First-principles data

Q: What does r²SCAN on HSE06 geometries give for an Ag-on-Hf substitution (Ag(Hf)) in m-HfO2 (charge 0, spin 1/2, about C1 symmetry, nucleus: Hf with 7 O at 2.04 to 2.25 Å, 3.48 Å from the atom with the most spin) (remark: the isotropic part lacks core polarization)?
A: The A_iso(¹⁷⁷Hf) is -6.54 MHz and the dipolar ¹⁷⁷Hf hyperfine coupling constant T (A∥ = a_iso + 2T) is 0.35 MHz.